First-principles data

Mg3La4Ge in P4/mmm, (110) surface, 13.9 Å film
functional: hybrid DFT (HSE06)
calculated bandgap energy: 0.00 eV

SnSe5 in C2/m, sheet, 2 layers
functional: r2SCAN+D3(BJ)
calculated bandgap energy: 0.81 eV

RhPd4Ni4 in I4/mmm, tetragonal
functional: PBEsol+DMFT
calculated bandgap energy: 0.00 eV

Lu2NbVO8 in C2, monoclinic
functional: r2SCANh
calculated bandgap energy: 3.87 eV

VNi, (110) film, about 9 Å thick ({100} on the underlying cubic axes)
functional: hybrid DFT (HSE06)
calculated bandgap energy: 0.00 eV

Sr2CoWO6 (strontium cobalt tungstate) in I4/m, tetragonal, (1 0 0) facet, 5.5 Å film
functional: hybrid DFT (HSE06)
remark: not the ground state
calculated bandgap energy: 3.65 eV

Ta3Pd(1 0 0) slab in Cmmm, orthorhombic, 3.4 Å film
functional: HSE12s
calculated bandgap energy: 0.00 eV

BaSrMg2Bi4 in I4mm, (100) surface, 6.9 Å film
functional: DFT (PBEsol)
calculated bandgap energy: 0.00 eV